When interstitial phosphorus (Pᵢ) diffusion in tantalum disilicide (P6₂22) (P kick-out mechanism on the Si sublattice, rate-limiting saddle for [001] diffusion, 4 Si and 5 Ta around P, host Si relaxed off-site) is calculated with DFT (r2SCAN), the energy quantum of the softest of the three localised phosphorus vibrations with the host held fixed is 26 meV, the P LVM energy (middle of 3 modes, fixed host) is 40 meV and the ħω_max of the three P modes (fixed host) is 47 meV.

We ran DFT (r2SCAN) on interstitial phosphorus (Pᵢ) diffusion in dititanium nitride (P4₂/mnm) (P substitutional on a N site by kick-out in the ground state, highest saddle of [001] migration, P coordinated by 6 Ti + 2 N) and found that its vibrational quantum of P for the lower of two modes orthogonal to the reaction coordinate (rigid host) is 54 meV and its higher vibrational energy ħω of P perpendicular to the migration path (host atoms fixed) is 69 meV.

When P trapped at a vacancy in Co (Fm-3m) (ferromagnetic, P next to 12 Co) is calculated with RPBE, the energy quantum of the softest of the three localised phosphorus vibrations with the host held fixed is 20 meV, the P LVM energy (middle of 3 modes, fixed host) is 20 meV and the ħω_max of the three P modes (fixed host) is 20 meV.

We ran DFT (r2SCAN) on the phosphorus interstitial in purple plague (Fm3̄m) (energetically preferred kick-out site, P on the Au site with the Au atom pushed off-lattice, P coordinated by 8 Al) and found that its energy quantum of the softest of the three localised phosphorus vibrations with the host held fixed is 24 meV, its P LVM energy (middle of 3 modes, fixed host) is 24 meV and its ħω_max of the three P modes (fixed host) is 26 meV.

We ran DFT (r2SCAN) on interstitial P in RhAl (Pm-3m) (most stable site, P next to 2 Al and 4 Rh) and found that its energy quantum of the softest of the three localised phosphorus vibrations with the host held fixed is 43 meV, its P LVM energy (middle of 3 modes, fixed host) is 58 meV and its ħω_max of the three P modes (fixed host) is 62 meV.

We ran DFT (r2SCAN) on P trapped at a vacancy of Si in cobalt disilicide (Fm3̄m) (P coordinated by 4 Co and 6 Si) and found that its energy quantum of the softest of the three localised phosphorus vibrations with the host held fixed is 39 meV, its P LVM energy (middle of 3 modes, fixed host) is 39 meV and its ħω_max of the three P modes (fixed host) is 39 meV.